{"formula": "amorphous SiO2 with 4.1 OH per nm²", "case": "O atom (in C2H7OSi; bonded to H and Si; accepting an H bond from O) of the adsorbed product of the step O-SiMe2(NMe2)* + H2O → O-SiMe2(OH)* + HNMe2 (earlier: SiMe2(NMe2)2 binds at O-H and loses NMe2 as HNMe2), coverage 0.69 per nm²", "xc": "HSE06 ΔSCF on r²SCAN+rVV10 geometries", "remark": "its lab check passed, but had no case like this; one small patch, and a learned potential made the glass; the surface is metastable, as it has a lower form; the product may have lower forms", "O 1s core-level binding energy (CLBE, from the surface's pre-adsorption vacuum level, aligned to one measured peak) [eV]": 538.58, "O 1s chemical shift referenced to the substrate's own O 1s line [eV]": 0.41}
{"formula": "hydroxylated m-ZrO2(-111) at a bridging OH coverage of 4.5 nm⁻²", "case": "O atom (bonded to H and C, and to Zr of the surface; donating an H bond to O) of intact adsorbed EtOH, coverage 0.75 × 10¹⁴ cm⁻²", "xc": "r²SCAN ΔSCF on r²SCAN+rVV10 geometries", "remark": "its lab check passed, but had no case like this; a bond of the surface opens", "O 1s core-level binding energy (CLBE, from the surface's pre-adsorption vacuum level, aligned to one measured peak) [eV]": 537.20, "O 1s chemical shift referenced to the substrate's own O 1s line [eV]": 2.54, "initial-state part of BE(O 1s) − BE(substrate O 1s) [eV]": 1.33, "O 1s core-level shift from the substrate line (final-state part only) [eV]": 1.21}
{"formula": "clean Mo(110) surface", "case": "O atom (in C8H10O2Ru; bonded to C, and to 2 Mo of the surface; one of 2 alike) of the adsorbed product of the step Ru(dmbd)(CO)3 → Ru(dmbd)(CO)2* + CO* (dmbd = 2,3-dimethylbutadiene), coverage 0.89 × 10¹⁴ cm⁻²", "xc": "r²SCAN ΔSCF on r²SCAN+rVV10 geometries", "remark": "its lab check passed, but had no case like this; the product may have lower forms", "O 1s core-level binding energy (CLBE, Fermi-level reference, aligned to one measured peak) [eV]": 531.25}
{"formula": "Ru(0001) surface with a 1/4 ML p(2×2) oxygen adlayer in hcp hollow sites", "case": "surface O atom (bonded to 3 Ru, and to Al of the adsorbate; 0.1 Å above the adsorbate-free surface's top heavy atom) beside intact adsorbed Al(NMe2)3, coverage 0.99 × 10¹⁴ cm⁻²", "xc": "r²SCAN ΔSCF on r²SCAN+rVV10 geometries", "remark": "its lab check passed, but had no case like this", "O 1s core-level binding energy (CLBE, Fermi-level reference, aligned to one measured peak) [eV]": 530.81}
{"formula": "fluorinated monoclinic HfO2(001), with 7.6 bridging F per nm²", "case": "surface O atom (bonded to H and 2 Hf; 0.1 Å below the adsorbate-free surface's top heavy atom) beside reacted HF (split into F (on Hf) and H (on O)), coverage 0.95 per nm²", "xc": "HSE06 ΔSCF on r²SCAN+rVV10 geometries", "remark": "its lab check passed, but had no case like this; one of several forms of this termination; the surface is metastable, as it has a lower form; other products may be lower", "O 1s core-level binding energy (CLBE, from the surface's pre-adsorption vacuum level, aligned to one measured peak) [eV]": 538.16, "O 1s chemical shift referenced to the substrate's own O 1s line [eV]": 1.68}
{"formula": "amorphous Ta2O5 with 4.7 OH groups/nm²", "case": "surface O atom (bonded to H and 2 Ta; 1.8 Å below the surface's top heavy atom; one of 2 alike)", "xc": "HSE06 ΔSCF on r²SCAN+rVV10 geometries", "remark": "its lab check passed, but had no case like this; one small patch, and a learned potential made the glass; the surface is metastable, as it has a lower form", "binding energy Eb of the oxygen 1s level with respect to the vacuum level on a scale anchored to one measured peak [eV]": 537.01, "O 1s chemical shift referenced to the substrate's own O 1s line [eV]": 1.70}
{"formula": "pristine InP(110)", "case": "O atom (bonded to P and In of the surface; one of 2 alike) of reacted O3 (split into 3 × O (on In and P)), coverage 0.68 × 10¹⁴ cm⁻²", "xc": "PBEsol ΔSCF on r²SCAN+rVV10 geometries", "remark": "its lab check passed, but had no case like this; other products may be lower", "O 1s core-level binding energy (CLBE, from the surface's pre-adsorption vacuum level, aligned to one measured peak) [eV]": 535.60}
{"formula": "hydroxylated α-Al2O3(0001) surface with 15.3 bridging OH groups per nm²", "case": "surface O atom (bonded to H and Al, and to W of the adsorbate; donating 2 H bonds to O; 0.3 Å above the adsorbate-free surface's top heavy atom) beside intact adsorbed WOF4, coverage 0.73 × 10¹⁴ cm⁻²", "xc": "PBEsol ΔSCF on r²SCAN+rVV10 geometries", "remark": "its lab check passed, but had no case like this", "O 1s core-level binding energy (CLBE, from the surface's pre-adsorption vacuum level, aligned to one measured peak) [eV]": 536.02, "O 1s chemical shift referenced to the substrate's own O 1s line [eV]": 1.68}
{"formula": "hydrogen-terminated silicon (111) with one hydrogen atom on each outermost silicon atom", "case": "O atom (in H2O4Ru; bonded to Ru, and to 2 Si of the surface; one of 2 alike) of reacted RuO4 (split into Ru (on Si), 2 × OH (with H from the slab, on Si) and 2 × O (on Si)), coverage 0.87 × 10¹⁴ cm⁻²", "xc": "HSE06 ΔSCF on r²SCAN+rVV10 geometries", "remark": "its lab check passed, but had no case like this; other products may be lower; less sure, as electrons probably drifted into a level that the hole pulls down", "O 1s core-level binding energy (CLBE, from the surface's pre-adsorption vacuum level, aligned to one measured peak) [eV]": 536.18}
{"formula": "hydroxylated (0001) slab of wurtzite ZnO (bridging OH: 5.6 nm⁻²)", "case": "surface O atom (bonded to H and 2 Zn; accepting an H bond from O; 0.2 Å above the adsorbate-free surface's top heavy atom) beside reacted H2S (split into SH (on Zn) and H (on O)), coverage 0.92 × 10¹⁴ cm⁻²", "xc": "PBEsol ΔSCF on r²SCAN+rVV10 geometries", "remark": "its lab check passed, but had no case like this; the slab has an unscreened polarization field; the slab's own field lowers the top's lines by roughly 0.2 eV against the substrate's; other products may be lower", "O 1s core-level binding energy (CLBE, from the surface's pre-adsorption vacuum level, aligned to one measured peak) [eV]": 534.84, "O 1s chemical shift referenced to the substrate's own O 1s line [eV]": 1.31}
{"formula": "clean Cu(111) surface", "case": "O atom (in CO; bonded to C) of the adsorbed product of the step Mo(CO)6 → Mo(CO)5* + CO*, coverage 1.14 × 10¹⁴ cm⁻²", "xc": "PBEsol ΔSCF on r²SCAN+rVV10 geometries", "remark": "its lab check passed, but had no case like this; the product may have lower forms", "O 1s core-level binding energy (CLBE, Fermi-level reference, aligned to one measured peak) [eV]": 531.42}
{"formula": "clean Ir(111) surface", "case": "O atom (bonded to O, and to Ir of the surface; one of 2 alike) of intact adsorbed O3, coverage 0.98 × 10¹⁴ cm⁻²", "xc": "RPBE ΔSCF on r²SCAN+rVV10 geometries", "remark": "at best metastable, as a reacted form is lower", "O 1s core-level binding energy (CLBE, Fermi-level reference, aligned to one measured peak) [eV]": 530.60}
{"formula": "amorphous HfO2 layer between (001)-oriented TiN electrodes", "case": "O atom (bonded to 3 Hf at 1.95 to 2.19 Å; 2.3 Å from the defect's centre; 3.9 Å into the amorphous HfO2 from the electrode's outer plane) at interstitial O (1.7 Å into the amorphous HfO2 from the electrode's outer plane) in a stack", "xc": "PBEsol ΔSCF on r²SCAN geometries", "remark": "atoms' shifts narrowly missed their lab check; one small model of the interface; the stack has a lower, rebuilt form; includes a wider rearrangement of the stack; atoms move off their sites; the oxide's binding energies are probably too high", "O 1s core-electron binding energy (CEBE) from the Fermi level, with one-line calibration to experiment [eV]": 530.73}
{"formula": "TiN(111), with a full layer of O in the places of the next N, and H on one O in three", "case": "surface O atom (bonded to 3 Ti, and to Al of the adsorbate; level with the adsorbate-free surface's top heavy atom) beside intact adsorbed AlEt3, coverage 1.08 per nm²", "xc": "r²SCAN ΔSCF on r²SCAN+rVV10 geometries", "remark": "its lab check passed, but had no case like this; an idealized termination", "O 1s core-level binding energy (CLBE, Fermi-level reference, aligned to one measured peak) [eV]": 530.87}
{"formula": "clean hexagonal La2O3(0001)", "case": "surface O atom (bonded to 4 La; 1.0 Å below the adsorbate-free surface's top heavy atom) beside the adsorbed product of the step SiMe3(NMe2) → SiMe3* + NMe2*, coverage 0.83 × 10¹⁴ cm⁻²", "xc": "PBEsol ΔSCF on r²SCAN+rVV10 geometries", "remark": "its lab check passed, but had no case like this; the product may have lower forms; a little less sure, as it converged slowly", "O 1s core-level binding energy (CLBE, from the surface's pre-adsorption vacuum level, aligned to one measured peak) [eV]": 533.24}
{"formula": "fluorinated bixbyite Y2O3(111), with 3.1 bridging F per nm²", "case": "surface O atom (bonded to 4 Y; 1.8 Å below the surface's top heavy atom; one of 12 alike)", "xc": "r²SCAN ΔSCF on r²SCAN+rVV10 geometries", "remark": "its lab check passed, but had no case like this", "binding energy Eb of the oxygen 1s level with respect to the vacuum level on a scale anchored to one measured peak [eV]": 533.85, "O 1s chemical shift referenced to the substrate's own O 1s line [eV]": -0.12, "initial-state part of BE(O 1s) − BE(substrate O 1s) [eV]": -0.19, "O 1s core-level shift from the substrate line (final-state part only) [eV]": 0.07}